Within B3LYP-D4/C-PCM with no outer waters, aqueous [Ce(C6H5O7)(OH)(H2O)4]⁻ (distorted dodecahedral, doublet, ligand bound by 1 alcohol OH and 2 carboxyl O, protonated at coordinated alcohol O; ligand, in any protonation state: citrate) is found to have an oxygen–hydrogen bond length for the most positive hydrogen of 0.970 Å, a ZPE correction of 586.0 kJ/mol and a coordination number of Ce of 8.